r2SCAN+rVV10 gives a free-standing (111) film of 8 cation layers cut from monoclinic (P21/c) Hf0.5Zr0.5O2 (Hf and Zr in alternate planes, with 4 H2O taken up on each face per 49 Å² cell) (remark: this method missed its lab check) a specific surface energy (mean of both faces, relative to the crystal and free H2O at 0 K) of -0.16 J/m² and an average adsorption energy E_ads per H2O molecule, referenced to the clean slab (negative if favourable) of -1.380 eV.

r2SCAN+rVV10 gives a freestanding (011)-oriented monoclinic ZrO2 (P21/c) thin film with a thickness of 8 cation layers (bare) (remark: not checked against measurements) a specific surface energy (mean of both faces) of 1.80 J/m², an energy with respect to the bulk monoclinic (P21/c) phase of 533.2 meV per cation and an abs(E_vac(top face) − E_vac(bottom face)) of 0.00 eV.

one-shot HSE06 on r2SCAN+rVV10 orbitals and geometries gives a freestanding nanosheet of polar Pmn2_1-phase HfO2 with (110) faces and 5 cation layers (indexed on a 3.4 × 5.1 × 3.8 Å cell, with 2 × (O replaced by 2 F) on each face per 47 Å² cell) (remark: not checked against measurements) a specific surface energy (mean of both faces, relative to the crystal and free HF and H2O at 0 K) of -0.23 J/m², an E − E_ref (ref.: bulk monoclinic P21/c with isolated HF and H2O at 0 K) of 69.8 meV per cation, a polymorph energy of the bulk from which the slab was cut, measured from the monoclinic (P21/c) bulk of 136.2 meV per cation, a ΔE_rxn per O exchanged for 2 F (clean-slab reference, HF consumed, H2O formed, negative if favored) of -2.211 eV and a ΔIP vs. bare film (bulk VBM reference, mean of both surfaces) of 1.47 eV.